At the HSE06-D3(BJ)//r²SCAN+rVV10 level, Si2H6 adsorbed on a-SiO2 slab with 4.1 surface OH per nm² (supercell area of 1.45 nm²) (remark: not checked against measurements; one patch of a glass that a learned potential made; the slab has a lower form) shows an adsorption energy for molecular (undissociated) adsorption, negative if favourable of -0.66 eV.